First-principles data

La6Ge2RuS14 (P3)
functional: HSE06 hybrid DFT
calculated Eg^dir: 2.21 eV
calculated energy gap including spin-orbit interaction: 2.20 eV

SnPdS4 (C2/m)
functional: HSE06 hybrid DFT
calculated Eg^dir: 1.68 eV
calculated energy gap including spin-orbit interaction: 1.13 eV
calculated minimum vertical band gap in the presence of SOC: 1.68 eV

Ce2P3N7 (C2/c)
functional: HSE06 hybrid DFT
calculated Eg^dir: 3.20 eV

C10H5FN2 (P-1)
functional: HSE06 hybrid DFT
calculated Eg^dir: 3.16 eV
calculated energy gap including spin-orbit interaction: 3.09 eV

BiK2RbCl6 (R3)
functional: HSE06 hybrid DFT
calculated Eg^dir: 5.22 eV
calculated energy gap including spin-orbit interaction: 4.01 eV
calculated minimum vertical band gap in the presence of SOC: 4.03 eV

NpCdCsS3 (Cmcm)
functional: HSE06 hybrid DFT
calculated Eg^dir: 2.39 eV

TiHTeI (R3m)
functional: HSE06 hybrid DFT
calculated Eg^dir: 2.00 eV
calculated energy gap including spin-orbit interaction: 1.32 eV
calculated minimum vertical band gap in the presence of SOC: 1.75 eV

NaMoH2F8 (Cccm)
functional: HSE06 hybrid DFT
calculated Eg^dir: 2.31 eV